Formula; Case; Method; Remark; Quadrupole coupling C_Q of ¹⁷O [MHz]; Field-gradient asymmetry η
a-InGaZnO₄ obtained at a quenching rate of 270 K ps⁻¹; "O atom (bonded to 3 In; 3.78 Å from the defect) at an O vacancy holding two H (charge +2; as one H on metal and a hydroxyl; the missing O was bonded to 2 In and 1 Ga; nearest metals Ga at 1.8 Å, In at 2.4 Å, Zn at 2.9 Å, In at 3.0 Å and In at 3.7 Å)"; r2SCAN; "such values missed their lab check; a learned potential made the glass"; 3.90; 0.14